{"formula": "Bi2AlRh3", "sg": "P-62m", "case": "(10-10) face", "xc": "r2SCAN+rVV10", "surface formation energy [J/m2]": 1.00}
{"formula": "Sc6Ni18Ge11", "sg": "Immm", "xc": "r²SCAN", "cell volume per atom [Å^3/atom]": 13.1}
{"formula": "NiO", "sg": "P-3m1", "observed": "NiO (bunsenite, Fm-3m): bulk modulus = 205 GPa (single crystal, 298 K, adiabatic)", "xc": "r2SCAN+U", "bulk modulus K [GPa]": 166}
{"formula": "Bi3CsGe2As6O24", "sg": "P-3", "xc": "HSE", "calculated Eg (direct) [eV]": 4.63}